clean m-HfO2(001), surface Hf atom (bonded to 6 O, and to O of the adsorbate; 1.2 Å below the adsorbate-free surface's top heavy atom) beside intact adsorbed CoCp(CO)2, coverage 0.95 per nm² by r2SCAN ΔSCF on r2SCAN+rVV10 geometries (remark: its lab check passed, but had no case like this; the surface is metastable, as it has a lower form; its calibration, in a metal, may not carry over; a bond of the surface opens; less sure, as electrons probably drifted into a level that the hole pulls down; less sure for a transition metal in a compound) → core-level Hf 4f7/2 binding energy (from the vacuum level of the adsorbate-free surface, calibrated to one measured line) 22.00 eV